Simulation summary

| Compound | System | Method | Remark | Most negative segregation energy among the sites, from the most stable site in bulk Ru (negative = attractive) [eV] |
|---|---|---|---|---|
| Co solute at the (11-24)[1-100] STGB in hcp Ru | solute concentration per unit boundary area: 1.55 nm⁻² | RPBE | the same calculation in r2SCAN missed its lab check | -0.31 |